[PBEsol] CuBGeS4 (I-4): crystal density = 3.728 g/cc, average nearest-neighbor distance ⟨d_NN⟩ = 2.019 Å, lattice parameter a = 5.192 Å, cell parameter along the c axis = 9.097 Å, mean Cu-site bond distance (CN = 4) = 2.256 Å; vs lab value: CuBGeS4 (tetragonal): density 2.9 g/cm³ (directly measured)
[r²SCAN] NiAg2CuIn2 (P3m1): lattice parameter a = 4.510 Å, cell parameter along the c axis = 5.618 Å, crystal density = 9.525 g/cc, average nearest-neighbor distance ⟨d_NN⟩ = 2.689 Å, shortest center-to-vertex distance in the Ag coordination polyhedron = 2.684 Å, distance from Ag to its farthest first-shell neighbor = 3.354 Å
[r2SCAN+D3(BJ)-ATM] ordered Y3Au2Al0.5Ga0.5 (Cmmm): density of states within about 0.4 eV of the Fermi energy = 0.523 states/eV per atom, energy relative to the ordered I4/mmm structure = -2.452 meV/atom
[PBEsol] BaMoSe3 (P6_3/mmc), pressure: 4 GPa: theoretical E_gap = 0.00 eV
[SevenNet-0 (machine-learned potential)] HfPdNiAl (P-3m1) (remark: without LO-TO splitting): highest Γ-point phonon frequency = 317 cm-1
[PBEsol+SOC] CaMnAs (P4/nmm), pressure: 4.5 GPa: density of states within about 0.2 eV of the Fermi energy = 0.396 states/eV per atom, maximum spin magnetic moment on a single atom = 1.936 μ_B, largest magnitude of the atomic orbital moment μ_L = 0.021 μ_B
[WC] Co3Zn4 (R-3m), lattice parameters set to Ir3Zn4 values (remark: doubtful: a control may not isolate what it is meant to, or may not be quite as described): density of states within about 0.2 eV of the Fermi energy = 1.469 states/eV per atom, spin polarization near E_F = -64.77 %, maximum spin magnetic moment on a single atom = 1.349 μ_B
[GAM] ordered SnS0.5Se0.5 (P-4m2) (remark: doubtful: it relaxed to a cell whose proportions differ from the given one's by over 8%): atomic volume = 33.5 Å³/atom
[PBEsol] MgMnCl6 (P312): atomic volume = 20.5 Å³/atom
[LDA] C6H22Br4N2Sn (P-1), pressure: 2 GPa: hole conductivity effective mass (directional harmonic mean) = 2.167 m_e
[MACE-MPA-0 (machine-learned potential)] iron monosilicide (FeSi) (F-43m): total-energy difference E − E_P213 = 1171 meV/atom
[PBEsol] Mg2HgBN3 (I4/mmm): theoretical E_gap = 0.00 eV